Simulation summary

SrSnO3 (strontium tin oxide) (space group Cmcm); DFT (PBEsol); lowest optical phonon at the zone centre (negative if imaginary): 88.56 cm⁻¹
CdHOBr (space group P63mc), (0001) plane strained biaxially by +4.5%, remaining dimensions unchanged; DFT (r2SCAN); lowest optical phonon at the zone centre (negative if imaginary): 26.47 cm⁻¹; mean electronic relative permittivity: 3.704; long-wavelength refractive index (mean over directions): 1.924; birefringence (extraordinary less ordinary index): -0.097